Calculated properties

formula & space group & system & method & result \\
\hline
monoclinic NbLi2O3 & No. 12 & - & DD-r2SCANH & calculated largest energy gap near the Fermi level 2.565 eV; calculated electronic gap between occupied and empty levels 2.232 eV \\
triclinic HgMgSe2 & No. 1 & Au_Hg defect (site 2 of 2), 25% Au & HSE06 hybrid DFT & calculated largest energy gap near the Fermi level 0.924 eV; calculated electronic gap between occupied and empty levels 0.924 eV; net spin magnetization integrated over the cell 1 Bohr magnetons; largest local magnetic moment (spin contribution) 0.325 Bohr magnetons \\